PET-OMat-S (machine-learned potential) predicts that tetragonal Ru2CoNiAl4 [P4mm] has a lowest zone-center optical phonon frequency (negative if imaginary) of 109.0 1/cm. HSE06+D3(BJ) predicts that trigonal PbP2O6F2 [P-3] has a calculated VBM–CBM gap of 4.3 eV. DFT-LDA predicts that rhombohedral Ti2V3Mo [R-3m] has an electronic density of states near the Fermi level (within about 0.2 eV) of 1.518 states/eV per atom. r²SCAN+rVV10 gives TlCrO2Cl2 [Pmm2] (spins ferromagnetic) (remark: doubtful) a mh* (harmonic average over directions) of 1.181 m0. TM predicts that HfFe5B2 [Immm] has an electronic density of states near the Fermi level (within about 0.2 eV) of 0.539 states/eV per atom, a DOS spin polarization near EF of -17.15 % and a maximum site-projected spin moment of 2.080 Bohr magnetons. DFT-LDA predicts that cubic ZrCuF6 [Fm-3m] (remark: doubtful: it includes the strain energy of another functional's geometry) has a ΔHf of -3.0 eV atom⁻¹. HSE predicts that tetragonal W3In [P4/mmm] has an electronic density of states near the Fermi level (within about 0.2 eV) of 0.429 states/eV per atom, a polycrystalline shear modulus in the Voigt-Reuss-Hill approximation of 96.59 GPa, a Hill Young's modulus EH of 250.0 GPa, an elastic stiffness coefficient c11 of 298.1 GPa, an elastic stiffness coefficient c12 of 201.4 GPa and an elastic stiffness coefficient c13 of 147.2 GPa. PET-OMat-S (machine-learned potential) gives tetragonal Al7AsSb6 [I-4m2] a polycrystalline shear modulus in the Voigt-Reuss-Hill approximation of 29.02 GPa, a Hill Young's modulus EH of 73.13 GPa, an elastic stiffness coefficient c11 of 94.68 GPa, an elastic stiffness coefficient c12 of 20.13 GPa, an elastic stiffness coefficient c13 of 37.52 GPa and an elastic stiffness coefficient c33 of 77.06 GPa. AM05 gives cubic Cs2BiF6 [Fm-3m] (remark: doubtful: the average over energy may be far from the value at the Fermi level itself, and can even change the other way) an electronic density of states near the Fermi level (within about 0.2 eV) of 0.546 states/eV per atom. DFT-LDA predicts that Pd6FeAl2 [Fmmm] has a magnetic moment of 0.4 Bohr magnetons per atom. AM05 predicts that hexagonal HfPdAs [P-62m] has a mean atomic volume of 17 Å³/atom. GGA-PBEsol gives cubic ScCu4Cd [F-43m] an electronic density of states near the Fermi level (within about 0.2 eV) of 0.512 states/eV per atom, a polycrystalline shear modulus in the Voigt-Reuss-Hill approximation of 62.58 GPa, a Hill Young's modulus EH of 161.7 GPa, an elastic stiffness coefficient c11 of 196.6 GPa, an elastic stiffness coefficient c12 of 95.98 GPa and an elastic stiffness coefficient c44 of 72.41 GPa. r²SCAN+D3(BJ) predicts that triclinic XeN2O4F2 [P-1] has a ΔHf of -0.3 eV atom⁻¹. LAK gives tetragonal PbSiAs2 [I-42d] a calculated Eg^dir of 0.447 eV. MS-PBEl gives Li7Cu [Pmmm] an electronic density of states near the Fermi level (within about 0.2 eV) of 0.394 states/eV per atom. PET-OMat-S (machine-learned potential) predicts that NiTe5 [Cmmm] has a bulk modulus of 18 GPa. MACE-MPA-0 (machine-learned potential) predicts that tetragonal La6Sn3O2 [I4/mmm] has an elastic stiffness coefficient c44 of 20.95 GPa, a VRH Poisson's ratio of 0.304, a longitudinal wave velocity of the polycrystalline aggregate of 3.603 km s⁻¹, a speed of sound (shear waves, polycrystal) of 1.910 km s⁻¹ and a Debye temperature ΘD from the average sound velocity of 206.2 K. HSE predicts that tetragonal Rb2MnBr4 [I4/mmm] (on the lattice of Rb2MnCl4) has a maximum site-projected spin moment of 4.509 Bohr magnetons. rMS-RPBEl predicts that HfRh4Cu2Si [P4/mmm] has an electronic density of states near the Fermi level (within about 0.2 eV) of 0.547 states/eV per atom. MEAM (force field) gives Ag7Cu [R-3m] an elastic stiffness coefficient c44 of 32.57 GPa, a VRH Poisson's ratio of 0.359, a longitudinal wave velocity of the polycrystalline aggregate of 3.938 km s⁻¹, a speed of sound (shear waves, polycrystal) of 1.845 km s⁻¹ and a Debye temperature ΘD from the average sound velocity of 243.7 K. r²SCAN predicts that orthorhombic germanium diselenide (GeSe2) [Fdd2] has a mh* (harmonic average over directions) of 3.350 m0. r²SCAN gives trigonal Zr3TaGa2C2 [P-3m1] a volumetric mass density of 7.921 g/cm^3, a ⟨dNN⟩ of 2.422 angstrom, a unit-cell parameter a of 3.272 angstrom, a lattice parameter c of 27.96 angstrom and a Ta-site bond length averaged over the 3 nearest neighbours of 2.207 angstrom. GGA-PBEsol gives orthorhombic Pt5Zn3 [Pbam] a Debye temperature ΘD from the average sound velocity of 285.3 K. GGA-PBEsol gives tetragonal Ti5Li3 [P4/mmm] an elastic stiffness coefficient c33 of 69.62 GPa, an elastic stiffness coefficient c44 of 17.78 GPa, a VRH Poisson's ratio of 0.376, a longitudinal wave velocity of the polycrystalline aggregate of 4.478 km s⁻¹, a speed of sound (shear waves, polycrystal) of 1.998 km s⁻¹ and a Debye temperature ΘD from the average sound velocity of 258.9 K. PET-MAD-S 1.6 (machine-learned potential) predicts that Ca4RhAg3 [R-3m] has a mean atomic volume of 23 Å³/atom. SevenNet-0 (machine-learned potential) predicts that monoclinic Ca2Cu3PdGe2P2 [C2] (+2.4% biaxial strain in the (001) plane) has a mean atomic volume of 17 Å³/atom. r²SCAN gives hexagonal Zr6PdBi2 [P-62m] a mean atomic volume of 23 Å³/atom. rVV10 gives monoclinic TeSe2 [C2] a mean atomic volume of 29 Å³/atom. GGA-PBEsol gives Li9NTe3 [Pm-3m] an electron effective mass m* of 0.31 m0. HSE03 gives tetragonal GdPd2Si2 [I4/mmm] (-4.5% uniaxial strain along [001], other dimensions held) an electronic density of states near the Fermi level (within about 0.2 eV) of 0.337 states/eV per atom, a DOS spin polarization near EF of -2.83 % and a maximum site-projected spin moment of 7.096 Bohr magnetons. PET-OMat-S (machine-learned potential) gives orthorhombic HfZr2Pt4Ge2Si2 [Immm] (remark: without LO-TO splitting) a highest optical phonon frequency at Γ of 360 1/cm. r²SCAN predicts that tetragonal La2AsN [P4/mmm] (+1.2% uniaxial strain along [110]) has an elastic strain energy of 1.723 meV per atom and a σ_uniaxial (tensile > 0) of 1.875 GPa.